r2SCAN ΔSCF on r2SCAN+rVV10 geometries run on fluorinated monoclinic HfO2(-111) surface (18.3 F/nm²), Si atom (bonded to 3 H and Si; 2.2 Å above the adsorbate-free surface's top heavy atom) of intact adsorbed Si2H6, surface coverage 0.76 nm⁻² (remark: its lab check passed, but had no case like this; the surface is metastable, as it has a lower form) finished: core-level Si 2p3/2 binding energy (from the vacuum level of the adsorbate-free surface, calibrated to one measured line) = 106.34 eV
r2SCAN ΔSCF on r2SCAN+rVV10 geometries run on pristine β-Si3N4(0001), Si atom (in H6NSi3; bonded to 2 H and N, and to N of the surface; Si-N 1.72 Å, Si-surface N 1.69 Å) of reacted trisilylamine (split into H6NSi3 (on N and Si) and 3 × H (on Si)), surface coverage 0.67 nm⁻² (remark: its lab check passed, but had no case like this; the surface is metastable, as it has a lower form; other products may be lower) finished: core-level Si 2p3/2 binding energy (from the vacuum level of the adsorbate-free surface, calibrated to one measured line) = 107.89 eV, core-level Si 2p3/2 binding-energy shift (relative to the substrate's own line) = 1.08 eV, initial-state part of the Si 2p3/2 shift (relative to the substrate's own line) = 1.20 eV, final-state (screening) part of the Si 2p3/2 shift (relative to the substrate's own line) = -0.12 eV
PBEsol ΔSCF on r2SCAN+rVV10 geometries run on bare Si0.5Ge0.5(100), with buckled dimers (p(2×2)), surface Si atom (bonded to Si and 2 Ge, and to As of the adsorbate; 0.7 Å below the adsorbate-free surface's top heavy atom) beside intact adsorbed AsH3, coverage 0.82 per nm² (remark: its lab check passed, but had no case like this; one random arrangement of the alloy; at best metastable, as a reacted form is lower) finished: core-level Si 2p3/2 binding energy (from the vacuum level of the adsorbate-free surface, calibrated to one measured line) = 104.76 eV, core-level Si 2p3/2 binding-energy shift (relative to the substrate's own line) = 0.47 eV
r2SCAN ΔSCF on r2SCAN+rVV10 geometries run on OH- and H-passivated Si(100)-2×1 (one of each per dimer, OH lining one side of the row and H the other), surface Si atom (bonded to H and 2 Si, and to O of the adsorbate; 1.4 Å below the adsorbate-free surface's top heavy atom) beside reacted SOCl2 (split into Cl2S (with no bond to the surface) and O (on Si)), surface coverage 0.85 nm⁻² (remark: its lab check passed, but had no case like this; the surface is metastable, as it has a lower form; other products may be lower) finished: core-level Si 2p3/2 binding energy (from the vacuum level of the adsorbate-free surface, calibrated to one measured line) = 104.75 eV, core-level Si 2p3/2 binding-energy shift (relative to the substrate's own line) = 1.18 eV, initial-state part of the Si 2p3/2 shift (relative to the substrate's own line) = 0.52 eV, final-state (screening) part of the Si 2p3/2 shift (relative to the substrate's own line) = 0.66 eV
PBEsol ΔSCF on r2SCAN+rVV10 geometries run on clean NiSi(010) (Pnma setting, b the shortest axis), surface Si atom (bonded to 4 Ni and Si, and to O of the adsorbate; level with the adsorbate-free surface's top heavy atom) beside intact adsorbed AlMe2(OiPr), surface coverage 0.44 nm⁻² (remark: its lab check passed, but had no case like this; the thin slab distorts; the surface is metastable, as it has a lower form; at best metastable, as a reacted form is lower) finished: core-level Si 2p3/2 binding energy (from the Fermi level, calibrated to one measured line) = 100.25 eV, core-level Si 2p3/2 binding-energy shift (relative to the substrate's own line) = 0.48 eV